Computed values

Compound & Symmetry & System & Method & Remark & Result \\
\hline
quartz (silicon dioxide) & P3₂21 & carbon incorporated on the oxygen sublattice paired with carbon incorporated on the oxygen sublattice (C_O–C_O), charge -1, spin 1/2, about C1 symmetry, nucleus: O with 2 Si at 1.59 to 1.63 Å, 3.66 Å from the atom with the most spin & r2SCAN on HSE06 geometries & - & ¹⁷O quadrupole coupling constant -5.21 MHz; atomic spin population (Voronoi partitioning) 0.016 electrons \\
m-hafnia & - & fluorine incorporated on the oxygen sublattice paired with an oxygen vacancy (F_O–V_O), charge 0, spin 1/2, on the O site with 4 Hf at a mean 2.20 Å and the O site with 3 Hf at a mean 2.08 Å, about C1 symmetry, nucleus: O with 4 Hf at 2.11 to 2.25 Å, 3.92 Å from the atom with the most spin & r2SCAN on HSE06 geometries & - & ¹⁷O quadrupole coupling constant -1.38 MHz; atomic spin population (Voronoi partitioning) 0.048 electrons \\
alpha-aluminum oxide & R3̄c & copper incorporated on the aluminum sublattice (Cu_Al), charge +1, spin 1/2, about C1 symmetry, nucleus: O with 3 Al at 1.87 to 1.99 Å and 1 Cu at 1.92 Å, 1.92 Å from the atom with the most spin & r2SCAN on HSE06 geometries & - & ¹⁷O quadrupole coupling constant -6.03 MHz; atomic spin population (Voronoi partitioning) 0.105 electrons \\
monoclinic ZrO2 & P21/c & Cu on Zr's site, charge +2, spin 3/2, about C1 symmetry, nucleus: O with 3 Zr at 2.09 to 2.16 Å, 3.93 Å from the atom with the most spin & PBEsol on HSE06 geometries & a lower, rearranged state exists; the ground state is unsure; the sign means little, as η is near 1 & ¹⁷O quadrupole coupling constant -1.41 MHz \\